DFT results

* In2PbGeTe2 [Cm]: PET-OMAD-S (machine-learned potential) (remark: doubtful: it includes the strain energy of another functional's geometry) energy of mixing ΔE_mix (reference states: InGeTe and InPbTe, both in space group R-3m) 3.295 meV atom⁻¹